Calculated properties

crystal & space group & system & method & remark & result \\
\hline
hydroxylated monoclinic HfO2(001), with 7.6 bridging OH per nm², after adding 7.6 HF per nm² & - & one impact of a neutral 25 eV Ar atom, incident along the normal, aimed at a point 0.1 Å from the highest Hf atom, on a line that passes 0.70 Å from F at the top and 1.99 Å from H at the top, slab at 0 K & r²SCAN & not checked against measurements; a longer run might end differently; one trajectory, not a mean & permanent energy change of the relaxed substrate and any sputtered or scattered species at rest, referenced to the unbombarded substrate and free projectile 2.88 eV \\
cubic diamond (carbon) & - & N–N complex (N$_{\mathrm{C}}$–N$_{\mathrm{C}}$), charge +1, D3d symmetry, atom: the other of the defect's two N, with 3 C as neighbours & r²SCAN & - & on-site IFC along the stiffest principal axis (rest of the lattice fixed) 44.5 eV/Å²; intermediate principal value of the onsite force-constant tensor Φ$_{ii}$ (all other atoms clamped) 44.1 eV/Å²; on-site force constant along the softest direction (all other atoms fixed) 30.4 eV/Å² \\
germanium & Fd$\bar{3}$m & ordered alloy with tin at a site fraction x = 1/16 on the germanium sublattice, neutral Ge15Sn cell of symmetry R3m, in tension along [111], other stresses relaxed & r²SCAN & - & true stress σ at a tensile strain of 15% 13.3 GPa; true stress σ at a tensile strain of 17.5% 13.4 GPa; true stress σ at a tensile strain of 20% 13.1 GPa \\
reaction Al(N(CH3)2)2I* → Al(N(CH3)2)I* + N(CH3)2* on Al/Cu-terminated η2-CuAl(001) (axes b < c < a) & - & - & optB88-vdW//rev-vdW-DF2 & the same calculation in rev-vdW-DF2 missed its lab check; the barrier may be too low, as DFT didn't follow the whole path & intrinsic activation energy of the surface step, from the adsorbed reactant 1.14 eV; E$_a$,app (from the gas-phase reactant) -2.30 eV \\
amorphous indium-zinc oxide (1:3 In:Zn) & - & Zn atom (bonded to 4 O; 3.64 Å from the defect) at an O vacancy (charge +2; the missing O was bonded to 4 Zn; nearest metals Zn at 1.9 Å, Zn at 2.1 Å, Zn at 2.4 Å, Zn at 2.9 Å and Zn at 2.9 Å) & r²SCAN & such values missed their lab check; a learned potential made the glass & ⁶⁷Zn C_Q -19.0 MHz; asymmetry parameter of the nuclear quadrupole interaction 0.71 \\
gallium mononitride & - & Ge–F complex (Ge$_{\mathrm{Ga}}$–F$_{\mathrm{N}}$), in its lowest form at each charge & HSE06 & not checked against measurements & trace of the relaxation volume tensor for q = +1, E$_F$ at the VBM 5.8 Å3; Ω$_{rel}$ for q = +1 with E$_F$ at the conduction-band minimum 11.9 Å3; ∂E^f/∂ε$_{biax}$, (001) plane, tensile ε > 0, q = +1, E$_F$ = VBM -160 meV/%; rate of change of the formation energy with uniaxial-stress tensile strain along [100], q = +1, Fermi energy at the valence band edge, lowest value over orientations -75 meV/%; maximum strain derivative of the defect formation energy over orientations, uniaxial tension along [100], charge state +1, Fermi level at the VBM -13 meV/% \\
the gas-phase dissociation TiEt4⁻ → TiEt3 + C2H5⁻ & - & - & ωB97M-V//ωB97X-D3(BJ) & not checked against measurements & 0 K dissociation energy 3.52 eV \\
Ta at the Ir Σ3 (112)[1$\bar{1}$0] symmetric tilt GB (fcc) & - & one solute atom per 0.72 nm² & RPBE & the same calculation in r2SCAN missed its lab check & segregation energy at the most stable site, relative to a substitutional site in bulk Ir (negative = favorable segregation) 0.14 eV \\
hafnon (hafnium(IV) silicate) & - & Y–Al complex (Y$_{\mathrm{Hf}}$–Al$_{\mathrm{Si}}$), charge -1, spin 1/2, about Cs symmetry, nucleus: Si with 4 O at 1.62 to 1.63 Å, 3.49 Å from the atom with the most spin, mean of 2 alike & HSE06 & the isotropic part lacks core polarization & isotropic part of the ²⁹Si hyperfine tensor 1.21 MHz; ²⁹Si anisotropic hyperfine parameter b (with A∥ = a + 2b) -0.33 MHz \\
a Si dangling bond (backed by two Si and one Ge) near the interface of HfO2/SiO2 on Si0.5Ge0.5(001) strained to Si & - & 0.6 Å into the Si0.5Ge0.5 from interface 4, the lower (001) face of Si0.5Ge0.5 against SiO2, total charge 0, reaction: Si• + H2 → Si-H + H & LC-ωPBE & one path at one site in one model; the same calculation in HSE06 missed its lab check & reaction energy at infinite separation of reactants and products 1.07 eV \\
SiFI* → SiF* + I* on the Si-terminated Mo$_5$Si$_3$(110) surface & - & - & optB88-vdW//rev-vdW-DF2 & the same calculation in rev-vdW-DF2 missed its lab check & intrinsic activation energy of the surface step, from the adsorbed reactant 0.30 eV \\
the reaction WOCl4(g) + 3 SiH(CH3)3(g) → W(s) + 5/2 SiCl(CH3)3(g) + 1/2 SiCl3CH3(g) + CO(g) + 3 H2(g) & - & - & optB88-vdW//rev-vdW-DF2 & this method missed its lab check, putting depositions too far uphill & electronic energy of reaction 0.14 eV; Gibbs free energy of reaction at 200 °C and 1 bar partial pressure of each gas -1.91 eV; Gibbs free energy of reaction at 300 °C and 1 bar partial pressure of each gas -2.26 eV; Gibbs free energy of reaction at 400 °C and 1 bar partial pressure of each gas -2.62 eV \\
amorphous Ga-Zn oxide (Ga:Zn = 5:1) & - & O atom (bonded to 3 Ga; 3.02 Å from the defect) at an O vacancy (charge +2; the missing O was bonded to 4 Ga; nearest metals Ga at 2.0 Å, Ga at 2.1 Å, Ga at 2.3 Å, Ga at 2.4 Å and Ga at 3.6 Å) & r²SCAN & such values missed their lab check; a learned potential made the glass & ¹⁷O quadrupole coupling C_Q (eQV_zz/h) 5.69 MHz; asymmetry parameter of the nuclear quadrupole interaction 0.13 \\
the transition state of the gas-phase protolysis RuF5 + CH3CH(CH3)OH → Ru(CH3CH(CH3)O)F4 + HF & - & quartet path & ωB97X-D3(BJ) & - & imaginary frequency magnitude 389 1/cm; Hirshfeld charge of the first reactant fragment -0.11 e; net unpaired spin population on the atoms from the first reactant 2.85 \\
Si2N2O & - & recoiling Si atom, sinoite structure, axes c < b < a, bonded to 3 N and 1 O, 200-atom cell at 0 K, kicked along [-1 -0.34 0.94], 36° from pointing at a bonded neighbour, on a line that passes 0.9 Å from the N atom 3.8 Å ahead, one trajectory after a recoil of 32.6 eV & PBEsol on r²SCAN geometries & not checked against measurements & maximum potential energy along the trajectory relative to the perfect crystal 23.45 eV \\
alpha-quartz SiO2 & P3221 & F on O's site next to interstitial H, net spin 0 μB at charge +2 and 1 μB at charge +1, in a metastable form at charge +1 & HSE06 & one charge is never the lowest (negative U); the pair isn't bound at some charges; the carrier changes its orbital on the way; one vibration describes it poorly; from an extrapolated curve; such barriers missed their lab check, and real ones can be far lower & classical activation energy for electron capture at charge +2, from the CC diagram 0.01 eV; ΔE$_b$ for e⁻ capture (Marcus), initial charge state +2 0.00 eV; ΔE$_b$ for hole capture, q = +1 (classical, from potential energy curves along the configuration coordinate) 0.05 eV; ΔE$_b$ for h⁺ capture (Marcus), initial charge state +1 0.25 eV \\
clean, dimerized Si$_{0.5}$Ge$_{0.5}$(100) with p(2x2) dimer buckling & - & surface Ge atom (bonded to 2 Si and Ge, and to Cl of the adsorbate; 0.5 Å below the adsorbate-free surface's top heavy atom) beside reacted ClF3 (split into Cl (on Ge) and 3 × F (on Si)), coverage 0.82 per nm² & r²SCAN on r²SCAN+rVV10 geometries & one random arrangement of the alloy; other products may be lower & ground-state QTAIM charge of Ge 0.29 e; Bader charge on core-ionised Ge, counting the hole's positive charge -0.15 e \\
O$_3$ on hexagonal La$_2$O$_3$(0001) after fluorination, bearing 15.0 F per square nanometre & - & coverage 0.83 per nm², intact & r²SCAN+rVV10 & not checked against measurements; one of several forms of this termination; the surface is metastable, as it has a lower form; a bond of the surface opens & adsorption energy (negative if bound) -0.72 eV \\
amorphous indium-gallium oxide (1:5 In:Ga) & - & O atom (bonded to 3 Ga; 2.76 Å from the defect) at an O vacancy (charge 0; the missing O was bonded to 3 Ga; nearest metals Ga at 1.5 Å, Ga at 2.0 Å, Ga at 2.1 Å, In at 3.5 Å and Ga at 3.7 Å) & r²SCAN & not checked against measurements; a learned potential made the glass; with the core hole its sign may differ & initial-state contribution to the O 1s binding energy shift from the average over O atoms in the defect-free film -0.71 eV; initial-state ΔBE(O 1s) vs. the same atom without the defect -0.15 eV \\
As vacancy near the interface of pseudomorphic In$_{0.5}$Ga$_{0.5}$As on InP(001) & - & 0.8 Å into the In0.5Ga0.5As from interface 1, at a site bonded to 1 Ga + 3 In & HISS & one site in one model; one charge is only metastable; the same calculation in HSE06 missed its lab check & energy of the +3/+1 transition level relative to the valence-band edge of In$_{0.5}$Ga$_{0.5}$As -0.07 eV; energy of the +2/+1 transition level relative to the valence-band edge of In$_{0.5}$Ga$_{0.5}$As -0.27 eV; energy of the +1/0 transition level relative to the valence-band edge of In$_{0.5}$Ga$_{0.5}$As 0.86 eV; energy of the +1/-1 transition level relative to the valence-band edge of In$_{0.5}$Ga$_{0.5}$As 0.86 eV; energy of the 0/-1 transition level relative to the valence-band edge of In$_{0.5}$Ga$_{0.5}$As 0.86 eV \\
fcc Rh Σ5 (001) twist grain boundary containing Hf & - & one solute atom per 0.72 nm² & GGA-PBEsol & the same calculation in r2SCAN missed its lab check & segregation energy at the most stable site, relative to a substitutional site in bulk Rh (negative = favorable segregation) -0.53 eV \\
amorphous In-Ga-Zn oxide (In:Ga:Zn = 1:3:6) & - & O atom (bonded to 2 Ga and 1 Zn; 2.40 Å from the defect) at an O vacancy holding one H (charge +1; as H on metal; the missing O was bonded to 1 Ga and 3 Zn; nearest metals Ga at 1.7 Å, Zn at 2.0 Å, Zn at 2.1 Å, Zn at 2.6 Å and Zn at 3.4 Å) & r²SCAN & such values missed their lab check; a learned potential made the glass & ¹⁷O quadrupole coupling C_Q (eQV_zz/h) 4.59 MHz; asymmetry parameter of the nuclear quadrupole interaction 0.79 \\
inward transport of hydrogen atoms at the (10$\bar{1}$0)-oriented ruthenium surface & - & the most weakly bound atom of an adsorbed layer of 14.4 H atoms/nm² (10 per cell), with the others left on the surface, from its most stable site up to 2.15 Å deep to that 2.15 to 4.3 Å deep, no tunneling & RPBE + harmonic transition-state theory on rescaled rev-vdW-DF2 geometries and vibrations & not checked against measurements & log₁₀ rate constant (s⁻¹) at 200 °C 5.2; log₁₀ rate constant (s⁻¹) at 300 °C 6.6; log₁₀ rate constant (s⁻¹) at 400 °C 7.6 \\
polar orthorhombic (Pca21) HfO2 with Y on 6.25% of the cation sites and compensating vacancies on 1.56% of the O sites & - & (111) film at -3% biaxial strain, one quasi-random Hf30Y2O63 cell, uniform polarization reversal through the tetragonal structure & GGA-PBEsol & not checked against measurements & ferroelectric switching energy barrier 37.1 meV per formula unit; energy difference between the reversed and initial states at fixed dopant positions 18.7 meV per formula unit; half of the polarisation reversal 2P_s along the c-axis 52.8 μC/cm² \\
Ni(111) with 4.8 Br per nm² on its terrace & - & etch step *NiBr + *Br → NiBr2(g) (the Ni is an adatom, and takes Br from the terrace), 0.83 nm² cell & r²SCAN+rVV10 & - & q$_{Bader}$(Br, reacting atom) at the TS -0.43 e \\
adlayer of iPr-amd on Al-terminated Ni2Al3(10-11) & - & 1.93 nm² cell, iPr-amd: N,N'-diisopropylacetamidinate & RPBE//rev-vdW-DF2 & not checked against measurements & coverage-dependent average formation energy per adsorbate, θ = 0.5 nm⁻², relative to CH$_4$, NH$_3$ and H$_2$ in the gas phase 7.20 eV; coverage-dependent average formation energy per adsorbate, θ = 1.0 nm⁻², relative to CH$_4$, NH$_3$ and H$_2$ in the gas phase 7.43 eV; coverage-dependent average formation energy per adsorbate, θ = 1.6 nm⁻², relative to CH$_4$, NH$_3$ and H$_2$ in the gas phase 7.72 eV; coverage-dependent average formation energy per adsorbate, θ = 2.1 nm⁻², relative to CH$_4$, NH$_3$ and H$_2$ in the gas phase 8.19 eV \\
a bilayer of H-WSeTe (Se-W-Te from the bottom) midway between AbA BcB and AbA CaC stacking & - & sites lettered from the bottom, anions in capitals & rev-vdW-DF2 & not checked against measurements & potential step (top vacuum minus bottom vacuum) 1256.2 mV \\
bilayer of GaSe-type GaInSe2 (Se-In-Ga-Se from the bottom) on ZrSe2 in AbC BaaB stacking & - & sites lettered from the bottom, anions in capitals, strained to a common lattice & r²SCAN+rVV10 & not checked against measurements & energy relative to AbC AccA stacking 14.63 meV per unit cell; perpendicular distance between facing atomic planes of neighbouring layers 3.219 Å; potential step (top vacuum minus bottom vacuum) 263.3 mV; interlayer shear frequency ω$_S$ in the rigid-layer model 10.8 1/cm; rigid-layer breathing mode frequency 26.3 1/cm; electron transfer from the bottom layer to the top layer 0.80 ×10¹² cm⁻² \\
4H-carborundum & - & Mg–B complex (Mg$_{\mathrm{Si}}$–B$_{\mathrm{C}}$), on the hexagonal site of Si and the quasi-cubic site of C, net spin 1 μB at charge 0 and 0 μB at charge -1 & r²SCAN & one charge is never the lowest (negative U); this method missed its lab check & (0/−1) thermodynamic transition level above the valence band edge 0.41 eV; (0/−1) thermodynamic transition level below the conduction band edge 2.20 eV \\
θ-aluminium oxide & - & H–N complex (H$_{\mathrm{i}}$–N$_{\mathrm{O}}$), charge +1, spin 1/2, on the O site with 3 Al at a mean 1.79 Å, about C1 symmetry, nucleus: O with 3 Al at 1.75 to 1.87 Å, 2.9 Å from the atom with the most spin & HSE06 & this charge is never the stable one & Fermi contact hyperfine coupling a$_{iso}$ of ¹⁷O -3.75 MHz; anisotropic ¹⁷O hyperfine coupling constant b (A∥ = a + 2b) -3.75 MHz; e²qQ/h for ¹⁷O 3.69 MHz; nuclear quadrupole coupling asymmetry η 0.33; site spin magnetisation (Voronoi-cell integration) 0.021 electrons; s-orbital spin population in the atom's PAW sphere 0.001 electrons \\
zinc-blende GaAs & F-43m & Pt on Ga's site, charge -2, spin 1/2, about Cs symmetry, nucleus: Pt with 4 As at 2.41 to 2.42 Å, part of the defect and with the most spin & HSE06 & transition-metal guests' couplings missed their lab check; much of the isotropic part may be the PAW potential's error; the orbital term is left out, and may be large & A$_{iso}$(¹⁹⁵Pt) -168 MHz \\
In-Ga-Zn oxide (amorphous, 1:4:1 metal atomic ratio) & - & Ga atom (neighbours O at 1.82, 1.82, 1.89 and 1.93 Å; nearest metal Ga at 2.99 Å; 2.37 Å from the defect) at interstitial H (charge +1; as a hydroxyl; nearest metals Ga at 2.3 Å, Ga at 2.4 Å, Ga at 2.7 Å, Ga at 3.0 Å and Ga at 3.0 Å) & r²SCAN & not checked against measurements; a learned potential made the glass; without the cell's charged background, about 0.2 eV higher per unit of positive charge; with the core hole its sign may differ & initial-state contribution to the Ga 1s binding energy shift from the average over Ga atoms in the defect-free film 0.33 eV; initial-state ΔBE(Ga 1s) vs. the same atom without the defect 0.33 eV \\